Simulation summary

NH3 adsorbed on the clean Cu(110) surface (not dissociated, surface concentration 0.93E14 cm-2) was studied in r2SCAN+rVV10, where its surface deformation energy equals 0.04 eV, its adsorbate deformation energy equals 0.00 eV, its interaction energy of the deformed adsorbate and surface equals -1.06 eV, its adsorption energy contribution from nonlocal vdW correlation equals -0.15 eV, its ΔE_ZPE on adsorption equals 0.09 eV and its harmonic wavenumber of the highest-frequency adsorbate mode equals 3554 cm⁻¹.